Crystal, Case, Method, Remark, Average in-plane stress (tensile positive) [GPa]
Be-alloyed rock-salt MgO containing 4 Be in place of Mg per 16 formula units, "(001)-oriented film epitaxially constrained to the NbN lattice, one special quasirandom structure, space group P1", r²SCAN+rVV10, not checked against measurements; the rock-salt cell is far from its ideal form, 0.3